DFT results

| crystal | space group | case | functional | remark | result |
|---|---|---|---|---|---|
| MoVS3Te | P-6m2 | neutral S-on-Te antisite, supercell of 36 atoms | rVV10 | - | density of states N(E) averaged over approximately EF ± 0.4 eV 0.377 states/eV per atom; spin polarisation in the vicinity of the Fermi level -29.83 %; total magnetization of the cell 4.695 μ_B; largest on-site spin moment 0.753 μ_B |
| TaMo3S6Se2 | P-6m2 | I substituting for Se, 1 in 8 | r2SCAN+D3(BJ) | - | density of states N(E) averaged over approximately EF ± 0.4 eV 0.158 states/eV per atom |
| WSiC2 | R3m | Ge substitutional on C (site 3 of 8), 12.5% Ge-doped | HSE06 | - | density of states N(E) averaged over approximately EF ± 0.4 eV 0.330 states/eV per atom |
| Ag5Zn2Ga4 | C2/m | - | LDA | - | density of states N(E) averaged over approximately EF ± 0.4 eV 0.286 states/eV per atom |
| YZrGe | I4/mmm | As substitutional on Ge, site fraction 1/10 | PBEsol | - | density of states N(E) averaged over approximately EF ± 0.4 eV 0.982 states/eV per atom |
| Sc10Ge3Te3 | P-62m | - | r2SCAN+rVV10+SOC | - | density of states N(E) averaged over approximately EF ± 0.4 eV 0.737 states/eV per atom |
| Ti4AlGeC2 | P-6m2 | - | LDA | - | density of states N(E) averaged over approximately EF ± 0.4 eV 0.410 states/eV per atom |
| In5AlAs3Sb3 | Amm2 | - | PBEsol | - | density of states N(E) averaged over approximately EF ± 0.4 eV 0.359 states/eV per atom |
| ordered In2.5Ga0.5S4 | I-4 | - | HSE06 | - | density of states N(E) averaged over approximately EF ± 0.4 eV 0.208 states/eV per atom |
| Ag7Cu2 | C2/m | - | HSE06 | doubtful | density of states N(E) averaged over approximately EF ± 0.4 eV 0.218 states/eV per atom |
| La2GaSi3 | Fmmm | K substitutional on La (next to 4 Ga and 8 Si), 25% K-doped | PBEsol | - | density of states N(E) averaged over approximately EF ± 0.4 eV 0.496 states/eV per atom |
| Ti4Si2CN | P-3m1 | Ga substitutional on Si, site fraction 1/8 | r²SCAN | - | density of states N(E) averaged over approximately EF ± 0.4 eV 0.400 states/eV per atom |
| Pt5Ni4Cu | P4/mmm | - | OFR2 | - | density of states N(E) averaged over approximately EF ± 0.4 eV 1.233 states/eV per atom; spin polarisation in the vicinity of the Fermi level -35.19 %; largest on-site spin moment 0.806 μ_B |
| gray tin (tin) | - | Pt substitutional, site fraction 1/32 | HSE06 | - | density of states N(E) averaged over approximately EF ± 0.4 eV 0.219 states/eV per atom |
| AgIn6Au5Sn3 | P1 | - | optB88-vdW | - | density of states N(E) averaged over approximately EF ± 0.4 eV 0.351 states/eV per atom |
| FeIr3Rh12 | P4/mmm | Ag substitutional on Rh (site 1 of 5), 8.33% Ag-doped | PBEsol+SOC | - | density of states N(E) averaged over approximately EF ± 0.4 eV 1.242 states/eV per atom; total magnetization of the cell 3.787 μ_B; largest on-site spin moment 3.059 μ_B; maximum magnitude of the site-projected orbital moment 0.048 μ_B |